Simulation summary

Q: What does DFT-PBEsol give for Y/F co-substituted anatase TiO2 with 1 Y on the Ti sublattice and 1 F on the O sublattice per 16 f.u. (minimum-energy configuration among those sampled, fully optimized, Pm symmetry, axes as in undistorted anatase, ordered a ≤ b) (remark: the same calculation in r2SCAN+rVV10 missed its lab check; the cell is polar, so this may be a frozen ferroelectric's response)?
A: The soft-mode frequency along a is 238 cm-1, the soft-mode frequency along b is 159 cm-1, the soft-mode frequency along c is 278 cm-1, the soft-mode share of the ionic permittivity along a is 0.59, the soft-mode share of the ionic permittivity along b is 0.12 and the soft-mode share of the ionic permittivity along c is 0.13.

Task: estimate the r²SCAN+rVV10 result for Pb-doped anatase TiO2 with 1 Pb substituting for Ti and 1 oxygen vacancy per 8 formula units (lowest-energy ordering found, mechanically free, monoclinic Cm, ideal anatase axes chosen so that a ≤ b) (remark: this method missed its lab check; the anatase cell is partly reconstructed; the cell is polar, so this may be a frozen ferroelectric's response).
Answer: soft-mode frequency along a 159 cm-1, soft-mode frequency along b 48 cm-1, soft-mode frequency along c 48 cm-1, soft-mode share of the ionic permittivity along a 0.32, soft-mode share of the ionic permittivity along b 0.17 and soft-mode share of the ionic permittivity along c 0.14

Task: estimate the r²SCAN+rVV10 result for a rocksalt-structured MgO/BeO superlattice with (111) interfaces (cation planes per layer: 5/1, stress: 0, space group: C2/m, axes: pseudocubic, a ≤ b ≤ c) (remark: this method missed its lab check).
Answer: soft-mode frequency along a 404 cm-1, soft-mode frequency along b 404 cm-1, soft-mode frequency along c 264 cm-1, soft-mode share of the ionic permittivity along a 0.13, soft-mode share of the ionic permittivity along b 0.21 and soft-mode share of the ionic permittivity along c 0.11

Task: estimate the DFT (LDA) result for perovskite SrTiO3:Hf (6 Hf_Ti per 8 f.u.) (one SQS realization, zero-stress geometry, s.g. P21, a ≤ b ≤ c in pseudocubic notation) (remark: the same calculation in r2SCAN+rVV10 missed its lab check; the cell is polar, so this may be a frozen ferroelectric's response; omits the quantum motion that keeps real SrTiO3 non-polar).
Answer: soft-mode frequency along a 107 cm-1, soft-mode frequency along b 191 cm-1, soft-mode frequency along c 165 cm-1, soft-mode share of the ionic permittivity along a 0.11, soft-mode share of the ionic permittivity along b 0.29 and soft-mode share of the ionic permittivity along c 0.24

Task: estimate the DFT (LDA) result for rock-salt MgO with 2 Be for Mg in 16 formula units (one quasi-random cell, (111) film at -2% biaxial strain, space group P1, pseudocubic axes a ≤ b ≤ c) (remark: the same calculation in r2SCAN+rVV10 missed its lab check; r2SCAN+rVV10 missed a lab check of how strain shifts anatase's soft mode).
Answer: soft-mode frequency along a 403 cm-1, soft-mode frequency along b 490 cm-1, soft-mode frequency along c 411 cm-1, soft-mode share of the ionic permittivity along a 0.12, soft-mode share of the ionic permittivity along b 0.10 and soft-mode share of the ionic permittivity along c 0.13

Task: estimate the DFT (LDA) result for perovskite SrTiO3:Ba (1 Ba_Sr per 4 f.u.) ((001) epilayer, in-plane strain ε∥ = +2%, space group Pm, pseudocubic a ≤ b) (remark: the same calculation in r2SCAN+rVV10 missed its lab check; functionals give different space groups; for one orientation of the dopants; the cell is polar, so this may be a frozen ferroelectric's response; r2SCAN+rVV10 missed a lab check of how strain shifts anatase's soft mode; omits the quantum motion that keeps real SrTiO3 non-polar).
Answer: soft-mode frequency along a 116 cm-1, soft-mode frequency along b 68 cm-1, soft-mode frequency along c 128 cm-1, soft-mode share of the ionic permittivity along a 0.12, soft-mode share of the ionic permittivity along b 0.17 and soft-mode share of the ionic permittivity along c 0.20

Q: What does DFT-PBEsol give for SrZrO3 perovskite (film orientation: (001), biaxial strain: -2%, SG: P21/m, axes: pseudocubic, a ≤ b) (remark: the same calculation in r2SCAN+rVV10 missed its lab check; r2SCAN+rVV10 missed a lab check of how strain shifts anatase's soft mode)?
A: The soft-mode frequency along a is 145 cm-1, the soft-mode frequency along b is 122 cm-1, the soft-mode frequency along c is 96 cm-1, the soft-mode share of the ionic permittivity along a is 0.20, the soft-mode share of the ionic permittivity along b is 0.17 and the soft-mode share of the ionic permittivity along c is 0.11.

Q: What does r²SCAN+rVV10 give for perovskite SrTiO3:Ba (3 Ba_Sr per 4 f.u.) (lowest arrangement found, (001) film at +2% biaxial strain, space group Pmm2, pseudocubic axes a ≤ b) (remark: this method missed its lab check; for one orientation of the dopants; the cell is polar, so this may be a frozen ferroelectric's response; r2SCAN+rVV10 missed a lab check of how strain shifts anatase's soft mode; omits the quantum motion that keeps real SrTiO3 non-polar)?
A: The soft-mode frequency along a is 157 cm-1, the soft-mode frequency along b is 157 cm-1, the soft-mode frequency along c is 133 cm-1, the soft-mode share of the ionic permittivity along a is 0.18, the soft-mode share of the ionic permittivity along b is 0.18 and the soft-mode share of the ionic permittivity along c is 0.26.

Task: estimate the DFT-PBEsol result for an anatase TiO2 supercell of 8 formula units with 1 La and 1 P substituting for Ti (most stable configuration found, fully relaxed cell, P1 symmetry, ideal anatase axes with a ≤ b) (remark: the same calculation in r2SCAN+rVV10 missed its lab check; the anatase cell is probably only metastable; the anatase cell is partly reconstructed).
Answer: soft-mode frequency along a 232 cm-1, soft-mode frequency along b 111 cm-1, soft-mode frequency along c 204 cm-1, soft-mode share of the ionic permittivity along a 0.19, soft-mode share of the ionic permittivity along b 0.10 and soft-mode share of the ionic permittivity along c 0.09

Task: estimate the DFT-PBEsol result for Al-substituted rutile TiO2 (16-f.u. supercell, 2 Al_Ti, 1 oxygen vacancy) ((110) film held at 50% of the full epitaxial strain for a RuO2 substrate, most favorable configuration found, Cm (No. 8), ideal rutile coordinate system with a ≤ b) (remark: the same calculation in r2SCAN+rVV10 missed its lab check; the rutile cell can't hold a distortion that may lower it; for one orientation of the dopants; the cell is polar, so this may be a frozen ferroelectric's response; r2SCAN+rVV10 missed a lab check of how strain shifts anatase's soft mode; undoped rutile TiO2 comes out much too soft).
Answer: soft-mode frequency along a 90 cm-1, soft-mode frequency along b 90 cm-1, soft-mode frequency along c 142 cm-1, soft-mode share of the ionic permittivity along a 0.28, soft-mode share of the ionic permittivity along b 0.28 and soft-mode share of the ionic permittivity along c 0.39

Task: estimate the DFT-PBEsol result for anatase-structured TiO2 ((001) film strained 50% of the way to the lattice of SrVO3, space group I41/amd, the ideal anatase cell's axes a ≤ b) (remark: the same calculation in r2SCAN+rVV10 missed its lab check; r2SCAN+rVV10 missed a lab check of how strain shifts anatase's soft mode).
Answer: soft-mode frequency along a 213 cm-1, soft-mode frequency along b 213 cm-1, soft-mode frequency along c 330 cm-1, soft-mode share of the ionic permittivity along a 0.87, soft-mode share of the ionic permittivity along b 0.87 and soft-mode share of the ionic permittivity along c 1

Q: What does DFT (LDA) give for perovskite SrTiO3:C (1 C_Ti per 8 f.u.) (stress-free, space group P1, pseudocubic axes a ≤ b ≤ c) (remark: the same calculation in r2SCAN+rVV10 missed its lab check; the cell is polar, so this may be a frozen ferroelectric's response; omits the quantum motion that keeps real SrTiO3 non-polar)?
A: The soft-mode frequency along a is 151 cm-1, the soft-mode frequency along b is 107 cm-1, the soft-mode frequency along c is 109 cm-1, the soft-mode share of the ionic permittivity along a is 0.16, the soft-mode share of the ionic permittivity along b is 0.12 and the soft-mode share of the ionic permittivity along c is 0.13.